Simulation summary

H-passivated Si₀.₅Ge₀.₅(001)-(2×1) strained to the Si lattice constant (−2.0%), reaction SiH4(g) + H* → SiH3* + H2(g) (exchange with a surface group; the molecule's Si atom gives one of its own H atoms to the leaving group, and takes the surface's) at a surface Si atom, 2.36 nm² surface cell by r2SCAN+rVV10 (remark: one random arrangement of the alloy) → new Si-Si bond length in the product 2.33 Å, Si–H distance for the bond formed in the reaction, in the product 1.49 Å
H-terminated Si(100)-(2×1) with one H per dimer atom, reaction Si-H* + SiMe3(NEt2) → Si-SiMe3* + HNEt2 (ligand exchange on a hydrogen-ended surface), 1.18 nm² surface cell by r2SCAN+rVV10 → new Si-Si bond length in the product 2.37 Å
step-and-terrace 4H-SiC(0001̄) surface, H-covered, with a step height of one bilayer, reaction SiH2(g) + H* → SiH3* (insertion in a surface bond) at a surface Si atom at a step's edge, 2.62 nm² surface cell by r2SCAN+rVV10 → new Si-Si bond length in the product 2.39 Å, Si–H distance for the bond formed in the reaction, in the product 1.49 Å